Calculated properties

[r2SCAN] ZrCrZn₁₁ [#12]: Zr 4d PDOS per atom integrated over occupied states = 3.8, occupied Zr 4d band centre relative to EF = -1.87 eV, Cr 3d PDOS per atom integrated over occupied states = 5.4, occupied Cr 3d band centre relative to EF = -2.08 eV, Zn 3d PDOS per atom integrated over occupied states = 10, occupied Zn 3d band centre relative to EF = -7.80 eV
[r2SCAN] CuAgSn4 [C2/c]: Cu 3d PDOS per atom integrated over occupied states = 9.7, occupied Cu 3d band centre relative to EF = -3.62 eV, Ag 4d PDOS per atom integrated over occupied states = 9.8, occupied Ag 4d band centre relative to EF = -5.19 eV, Sn 5s PDOS per atom integrated over occupied states = 1.7, occupied Sn 5s band centre relative to EF = -6.83 eV
[r2SCAN] WCrRh6 [P4/mmm]: W 5d PDOS per atom integrated over occupied states = 4.7, occupied W 5d band centre relative to EF = -3.52 eV, Cr 3d PDOS per atom integrated over occupied states = 4.9, occupied Cr 3d band centre relative to EF = -2.14 eV, Rh 4d PDOS per atom integrated over occupied states = 8.2, occupied Rh 4d band centre relative to EF = -3.15 eV
[r2SCAN] Ca₄Pd₄As₃ [#15]: Pd 4d PDOS per atom integrated over occupied states = 9.5, occupied Pd 4d band centre relative to EF = -3.13 eV, As 4s PDOS per atom integrated over occupied states = 1.7, occupied As 4s band centre relative to EF = -11.40 eV, As 4p PDOS per atom integrated over occupied states = 4.3, occupied As 4p band centre relative to EF = -3.28 eV
[r2SCAN] Ca₂NiIr₃As₄ [#115]: As 4p PDOS per atom integrated over occupied states = 3.7, occupied As 4p band centre relative to EF = -4.69 eV
[r2SCAN] Ti2WP2 [P4/mbm]: Ti 3d PDOS per atom integrated over occupied states = 3.1, occupied Ti 3d band centre relative to EF = -2.77 eV, W 5d PDOS per atom integrated over occupied states = 5.3, occupied W 5d band centre relative to EF = -3.00 eV, P 3p PDOS per atom integrated over occupied states = 3.6, occupied P 3p band centre relative to EF = -5.37 eV
[r2SCAN] K₂Mo₃As₄O₂₀ [#15]: As 4p PDOS per atom integrated over occupied states = 1.2, centre of gravity of the occupied As 4p states with respect to the top of the valence band = -4.85 eV, O 2p PDOS per atom integrated over occupied states = 4.8, centre of gravity of the occupied O 2p states with respect to the top of the valence band = -2.27 eV
[r²SCAN+rVV10] KCuScSe₃ [#11]: K 3p PDOS per atom integrated over occupied states = 6.0, occupied K 3p band centre relative to EF = -13.40 eV, Cu 3d PDOS per atom integrated over occupied states = 9.6, occupied Cu 3d band centre relative to EF = -2.44 eV, Sc 3d PDOS per atom integrated over occupied states = 1.7, Se 4p PDOS per atom integrated over occupied states = 4.8
[r2SCAN] CaSc2Ni3 [P4/mmm]: Sc 3d PDOS per atom integrated over occupied states = 2.0, occupied Sc 3d band centre relative to EF = -2.11 eV, Ni 3d PDOS per atom integrated over occupied states = 9.0, occupied Ni 3d band centre relative to EF = -1.83 eV
[r2SCAN] LaScGa4 [P6/mmm]: La 5d PDOS per atom integrated over occupied states = 2.3, occupied La 5d band centre relative to EF = -2.02 eV, La 4f PDOS per atom integrated over occupied states = 0.1, occupied La 4f band centre relative to EF = -1.61 eV, Sc 3d PDOS per atom integrated over occupied states = 1.9, occupied Sc 3d band centre relative to EF = -2.03 eV
[r2SCAN] CrRh₂Pt₃ [#70]: Cr 3d PDOS per atom integrated over occupied states = 4.9, occupied Cr 3d band centre relative to EF = -2.18 eV, Rh 4d PDOS per atom integrated over occupied states = 8.2, occupied Rh 4d band centre relative to EF = -2.82 eV, Pt 5d PDOS per atom integrated over occupied states = 8.9, occupied Pt 5d band centre relative to EF = -3.78 eV
[r²SCAN+rVV10] Rb3LaBr6 [P21/c]: Rb 4p PDOS per atom integrated over occupied states = 6.0, centre of gravity of the occupied Rb 4p states with respect to the top of the valence band = -8.80 eV, La 5d PDOS per atom integrated over occupied states = 1.6, La 4f PDOS per atom integrated over occupied states = 0.2, centre of gravity of the occupied La 4f states with respect to the top of the valence band = -0.42 eV, Br 4p PDOS per atom integrated over occupied states = 5.6